HfZrAl5Si (space group Imm2) was studied in DFT (r2SCAN), where its bulk modulus equals 113 GPa.
Within DFT (r2SCAN), HfSnO4 (space group Pmn21) is found to have a volume of 12.3 Å³/atom.
CsSrInS₃ (space group Cmcm) was studied in vdW-DF3-opt2, where its volume equals 31.4 Å³/atom.
Nd₃N₂S (space group P3̄m1) (U: 5, valence: 3) was studied in r2SCAN+U, with Nd³⁺ and U = 5 eV, where its position of the highest filled 4f level by r2SCAN+U equals -5.3 eV and its position of the lowest empty 4f level by r2SCAN+U equals 1.7 eV.
the (101̄2) technetium surface (space group P6₃/mmc) was studied in DFT (r2SCAN), where its surface energy equals 2.98 J/m2.
Within r2SCAN, static, by perturbation theory, SiPO₃N (space group P1) is found to have a largest static d for like polarisations of 1.85 pm/V and a powder-averaged static d of 0.99 pm/V.
Within DFT (r2SCAN), CaAuSi₃ (space group I4mm) is found to have a shear modulus of 35 GPa and a Young's modulus of 94 GPa.
CsPbSb (space group P6₃mc) (temperature: 600, bands: hse06, carriers: holes, doping: 19) was studied in strained cells' stresses (r2SCAN+rVV10), where its longitudinal modulus, as AMSET was given it equals 37 GPa.
Sr2AlSiO6 (space group Fm-3m) was studied in r2SCAN, from the Fermi surface, where its mean plasma frequency equals 2.49 eV.
ZnIn4SnN6 (space group P21) was studied in r2SCAN+rVV10, where its net magnetic moment equals 0.00 μB/atom.
the (112) cristobalite-type boron arsenate surface was studied in DFT (r2SCAN), where its surface energy equals 0.78 J/m2.
Within DFT (r2SCAN), Ba₂Ti₂O₅ (space group P4/mmm) is found to have a net magnetic moment of 0.00 μB/atom.
Within r2SCAN+rVV10, HgPo (space group P42/mnm) is found to have a density of 8.46 g/cm³, an energy above competing phases of 80 meV/atom, a cohesive energy of 1.56 eV/atom and a states at Fermi level of 0.02 per eV per atom. Measurements on HgPo (halite type, Fm-3m) find a density of 11.1 g/cm³.
Within hybrid DFT (HSE06), Sr₂Sn (space group Pnma) is found to have a calculated least direct gap of 0.59 eV.
Within Boltzmann equation in PET-MAD, on a structure that the potential relaxed and DFT didn't, K₄Ag₂InAlAs₄ (space group I222) (temperature: 300) is found to have a mean lattice thermal conductivity at 300 K by the Boltzmann equation in a learned potential of 0.52 W/(m K), a lattice thermal conductivity in its best direction at 300 K by the Boltzmann equation in a learned potential of 0.56 W/(m K), a lattice thermal conductivity in its worst direction at 300 K by the Boltzmann equation in a learned potential of 0.47 W/(m K), a ratio of the best direction's lattice thermal conductivity to the worst's at 300 K by the Boltzmann equation in a learned potential of 1.20, a mean lattice thermal conductivity with one isotope of each element at 300 K by the Boltzmann equation in a learned potential of 0.52 W/(m K) and a mean width of the phonons, as a share of their frequency, at 300 K by the Boltzmann equation in a learned potential of 7.10 %.
Within hybrid DFT (HSE06), orthorhombic germanium telluride is found to have a calculated least direct gap of 0.59 eV.